Computed values

Compound; Space group; System; Method; Result
TaNbW2Se8; Pmm2; -1.6% biaxial strain in the (010) plane; rev-vdW-DF2; "maximum distance from Ta to its first-shell neighbors 2.581 Å; strain perpendicular to the (010) plane 0.650 %"
W2Ta; Fmmm; uniaxial [100] strain of +1%; DFT (PBEsol); "maximum distance from Ta to its first-shell neighbors 2.786 Å; average Poisson strain -0.290 %"